Compound & Symmetry & Functional & Result \\
\hline
Li$_{4}$Nb$_{3}$V$_{3}$Sb$_{2}$O$_{16}$ & Cm & r2SCAN+U & hole effective mass along b 3.5 mₑ; hole effective mass along a 39 mₑ \\
C$_{13}$H$_{12}$Cl$_{2}$O$_{6}$Zn & P$\bar{1}$ & r2SCAN+rVV10 & hole mass 19° off [1$\bar{1}$1] 21 mₑ; hole mass 20° off [110] 37 mₑ \\
K$_{2}$NaMnF$_{6}$ & I4/mmm & r2SCAN+U & m$_{h}$ (∥ ab) 16 mₑ; hole effective mass along the c axis 6.3 mₑ \\
BaTaF7 & P21/m & r2SCAN & hole effective mass along b 6.9 mₑ; hole mass 18° off [10$\bar{1}$] 9.4 mₑ; effective hole mass m$_{h}$ parallel to [101] 14 mₑ \\
ZnPdF$_{4}$ & I$\bar{4}$ & r2SCAN & m$_{h}$ (∥ ab) 38 mₑ; hole effective mass along the c axis 0.55 mₑ \\
K$_{2}$Ag$_{2}$TiS$_{4}$ & P4$_{2}$/mcm & r2SCAN+rVV10 & m$_{h}$ (∥ ab) 0.53 mₑ; hole effective mass along the c axis 1.7 mₑ \\
TlAgCuBr$_{3}$ & P2$_{1}$/m & r2SCAN+rVV10 & hole effective mass along b 1.9 mₑ \\
CsRb$_{2}$K$_{2}$ReO$_{6}$ & C2/m & r2SCAN & effective hole mass m$_{h}$ parallel to [101] 2.4 mₑ; effective hole mass m$_{h}$ parallel to [10$\bar{1}$] 22 mₑ; hole effective mass along b 36 mₑ \\
C$_{18}$H$_{13}$AuFP & P$\bar{1}$ & r2SCAN+rVV10 & effective mass of holes at 19° to the bc-plane normal 7.9 mₑ; hole mass 18° off [11$\bar{1}$] 22 mₑ; effective hole mass along a direction tilted 16° from the normal to the a–b plane 46 mₑ \\
Rb$_{2}$RhTe$_{3}$O$_{12}$ & R$\bar{3}$m & r2SCAN & m$_{h}$ (∥ ab) 4.6 mₑ; hole effective mass along the c axis 1.4 mₑ \\
RbMn4(PO4)3 & Pnnm & r2SCAN+U & hole effective mass along the c axis 2.2 mₑ; hole effective mass along a 22 mₑ \\
K$_{2}$TcO$_{4}$ & C2/m & r2SCAN & hole effective mass along a 14 mₑ; hole effective mass along b 48 mₑ \\
C6H14N8O4S2 & C2/c & r2SCAN+rVV10 & hole effective mass along b 2.6 mₑ; effective hole mass along a direction tilted 3° from the normal to the a–b plane 5.2 mₑ; hole effective mass at 3 degrees from the crystallographic a direction 33 mₑ \\
C$_{10}$H$_{18}$MgN$_{12}$O$_{6}$ & P$\bar{1}$ & r2SCAN+rVV10 & hole mass 14° off [1$\bar{1}$1] 4.2 mₑ; hole mass 9° off [110] 9.1 mₑ; hole mass 3° off [10$\bar{1}$] 17 mₑ \\
In(SeO$_{4}$)F & C2/m & r2SCAN & hole effective mass along b 3.2 mₑ; effective hole mass m$_{h}$ parallel to [101] 5.5 mₑ; hole mass 2° off [10$\bar{1}$] 8.3 mₑ \\
BiFeO$_{3}$ & R$\bar{3}$ & r2SCAN+U & m$_{h}$ (∥ ab) 4.8 mₑ; hole effective mass along the c axis 5.6 mₑ \\